r2SCAN+D3(BJ) predicts that Ag3K2RbSb2 (space group R-3m) has a mixing enthalpy with respect to R-3m K3Ag3Sb2 and R-3m Rb3Ag3Sb2 of -14.00 meV/atom.